DFT results

crystal	symmetry	functional	mean atomic volume [Å^3/atom]
AcLiO2	Cmcm	r2SCAN meta-GGA	13.6